With HSE06 on r2SCAN geometries, we obtain for an O atom (bonded to 1 In, 1 Ga and 2 Zn; 3.96 Å from the defect) at interstitial H (charge +1; as a hydroxyl; nearest metals Ga at 2.3 Å, Ga at 2.7 Å, Zn at 2.7 Å, In at 2.8 Å and Zn at 3.0 Å) in amorphous InGaZnO4 (cooled at 270 K/ps) (remark: such values missed their lab check; a learned potential made the glass) a NQCC C_Q for ¹⁷O of -3.23 MHz.